{"compound": "Ba2AgAuAs2", "space_group": "No. 187", "method": "HSE06", "formation energy [eV/atom]": -0.98}